First-principles data

Calculations on a Ga atom (neighbours O at 1.80, 1.83, 1.87 and 1.93 Å; nearest metal Ga at 3.05 Å; 2.4 Å from the defect) at interstitial H (charge +1; as a hydroxyl; nearest metals Ga at 2.4 Å, Zn at 2.6 Å, In at 2.7 Å, Ga at 2.8 Å and In at 2.9 Å) in amorphous multicomponent oxide with In, Ga and Zn cations in a mole ratio of 2:2:1 with r²SCAN (remark: such values missed their lab check; a learned potential made the glass; the sign means little, as η is near 1) yield a C_Q (e²qQ/h) of ⁷¹Ga of 20.0 MHz and a quadrupole asymmetry parameter η of 0.93.

With LAK on r2SCAN geometries, we obtain for a Ga atom (bonded to 4 O; 3.84 Å from the defect) at interstitial H (charge +1; as a hydroxyl; nearest metals Ga at 2.5 Å, Ga at 2.5 Å, Zn at 2.6 Å, Zn at 2.9 Å and Ga at 3.1 Å) in a-GaZnO (Ga:Zn = 5:1) (remark: such values missed their lab check; a learned potential made the glass) a C_Q (e²qQ/h) of ⁷¹Ga of 28.8 MHz.